Within r²SCAN, a neutral Li monovacancy (V_Li) in Li2Ag6Al (space group P42/mnm) (lithium-rich environment) is found to have a defect formation energy of 1.25 eV.
Within r²SCAN, a neutral Se monovacancy (V_Se) in KMo3Se3 (space group P63/m) (selenium-rich environment) is found to have a defect formation energy of 3.33 eV.
Within r²SCAN+U, a neutral Te monovacancy (V_Te) in Pb3Fe2Te2O12 (space group Cc) (tellurium-rich environment) is found to have a defect formation energy of 8.44 eV.
A neutral Ni vacancy in Ni5Pt2 (space group C2/m) (Ni-rich) was studied in r²SCAN, where its defect formation energy equals 1.17 eV.
Within r²SCAN, a neutral Cu monovacancy (V_Cu) in Cu2GeTeSe2 (space group Imm2) (copper-rich environment) is found to have a defect formation energy of 0.26 eV.
Within r²SCAN+U, a neutral vanadium monovacancy (v_V) in gadolinium vanadate (space group I41/amd) (vanadium-rich environment) is found to have a defect formation energy of 12.62 eV.
Within r²SCAN, a neutral Nb monovacancy (V_Nb) in monoclinic aluminium niobate (space group C2/m) (niobium-rich environment) is found to have a defect formation energy of 14.52 eV.
A neutral Hg vacancy in AgHg2GaTe4 (space group I-42m) (Hg-rich) was studied in r²SCAN+rVV10, where its defect formation energy equals 0.98 eV.
A neutral O monovacancy (V_O) in TiRuO4 (space group Cmmm) (oxygen-rich environment) was studied in r²SCAN, where its defect formation energy equals 3.84 eV.
Within r²SCAN, a neutral O vacancy in LiNdTi2O6 (space group Pmc21) (O-rich) is found to have a defect formation energy of 6.00 eV.
A neutral In vacancy in RbAgIn (space group P21/m) (In-rich) was studied in r²SCAN, where its defect formation energy equals 1.06 eV.
Within r²SCAN+U, a neutral Ti monovacancy (V_Ti) in La4NiMnTi2O12 (space group P-1) (titanium-rich environment) is found to have a defect formation energy of 7.34 eV.
A neutral Hg monovacancy (V_Hg) in HgBeTe2 (space group I-42d) (mercury-rich environment) was studied in r²SCAN+rVV10, where its defect formation energy equals 1.61 eV.
Within r²SCAN, a neutral Mn monovacancy (v_Mn) in V3Mn4Al (space group Pmmm) (manganese-rich environment) is found to have a defect formation energy of 1.92 eV.
A neutral S vacancy in TmAlS3 (space group Ama2) (S-rich) was studied in HSE06+D3, where its defect formation energy equals 3.98 eV.
A neutral Se monovacancy (V_Se) in Mg2CdZnSe4 (space group I-42m) (selenium-rich environment) was studied in HSE, where its defect formation energy equals 3.67 eV.
Within r²SCAN, a neutral Pt monovacancy (V_Pt) in MgPt7 (space group Fm-3m) (platinum-rich environment) is found to have a defect formation energy of 1.03 eV.
A neutral O vacancy in Na3CuO2 (space group Ibam) (O-rich) was studied in r²SCAN, where its defect formation energy equals 5.06 eV.
Within r²SCAN, a neutral Ge monovacancy (V_Ge) in gadolinium pyrogermanate (space group P1) (germanium-rich environment) is found to have a defect formation energy of 8.86 eV.
Within r²SCAN, a neutral Si monovacancy (V_Si) in Tl4SiS4 (space group Cc) (silicon-rich environment) is found to have a defect formation energy of 3.90 eV.
Within r²SCAN, a neutral W monovacancy (V_W) in LiHoW2O8 (space group C2/c) (tungsten-rich environment) is found to have a defect formation energy of 13.26 eV.
Within r²SCAN, a neutral N monovacancy (V_N) in Tm3HfN4 (space group Cmmm) (nitrogen-rich environment) is found to have a defect formation energy of 4.67 eV.
Within r²SCAN, a neutral Y monovacancy (V_Y) in Y5Sb3 (space group P63/mcm) (yttrium-rich environment) is found to have a defect formation energy of 0.89 eV.
Within r²SCAN, a neutral Pt monovacancy (V_Pt) in ErPt2Si2 (space group I4/mmm) (platinum-rich environment) is found to have a defect formation energy of 1.47 eV.